Computed values

Q: What does rev-vdW-DF2//r2SCAN+rVV10 give for MoO2Cl2 adsorbed on a full inhibitor layer of phenol (bound by phenol + OH* → C6H5O* + H2O; 4.1 per nm²), less one molecule per cell, on amorphous SiO2 with 4.1 OH per nm² (1.45 nm² cell) (remark: not checked against measurements; one patch of a glass that a learned potential made; the slab has a lower form)?
A: The non-dissociative adsorption energy (negative if bound) is -0.43 eV.

Q: What does optB88-vdW//r2SCAN+rVV10 give for the reaction [C4H9S]* + HfCp2Me2 → Me* + [C4H9S]Hf(C5H5)2Me (HfCp2Me2 = bis(cyclopentadienyl)dimethylhafnium) at a full inhibitor layer of butanethiol (bound by BuSH → C4H9S* + ½ H2; 5.7 per nm²), less one molecule per cell, on bare Ru(0001) (1.57 nm² cell) (remark: not checked against measurements; a higher saddle may lie on the way; from a constrained structure, not a true saddle)?
A: The ETS relative to the separated reactants is 2.33 eV and the activation barrier from the adsorbed state is 3.23 eV.

Q: What does transition-state theory on optB88-vdW//r2SCAN+rVV10 give for the reaction Rh(acac)3 → Rh(acac)2* + acac* (Rh(acac)3 = tris(acetylacetonato)rhodium) on clean Cu(111) surface (lateral cell area 1.48 nm², under 10 Pa of gas) (remark: r2SCAN+rVV10 missed its lab check on sticking probabilities; a lower, reacted state exists; with estimated vibrations)?
A: The log10 of the rate constant from the adsorbed state in s⁻¹ at 250 °C is 3.2.

Task: estimate the transition-state theory on ωB97M-V//r2SCAN+rVV10 result for the reaction O-H* + HfCl4 → O-HfCl3* + HCl at a full inhibitor layer of benzotriazole (bound by benzotriazole + OH* → C6H4N3* + H2O; 4.2 per nm²), less one molecule per cell, on a-HfO2 with a surface OH coverage of 6.7 per nm² (lateral cell area 1.19 nm², under 10 Pa of gas) (remark: not checked against measurements; an unconfirmed saddle; one patch of a glass that a learned potential made; with estimated vibrations).
Answer: Arrhenius activation energy referenced to the adsorbed state at 250 °C 0.96 eV, log10 of the rate constant from the adsorbed state in s⁻¹ at 250 °C 3.9 and log10 of the reactive sticking coefficient at 250 °C -2.7